First-principles data

A15 Nb₃Al in No. 223, zinc dopant on a niobium site, sublattice concentration 1/24 by r²SCAN → DOS within ~0.4 eV of EF 0.979 states/eV per atom
hexagonal Co₆ZrSi₄ in No. 187 by TASK → DOS within ~0.4 eV of EF 0.574 states/eV per atom
RhIn6 in P4/mmm by BLYP (remark: doubtful: it includes the strain energy of another functional's geometry) → formation energy from the elements 0.00 eV atom⁻¹
cubic LaScAgGa in No. 216 by GGA-PBEsol → formation energy from the elements -0.38 eV atom⁻¹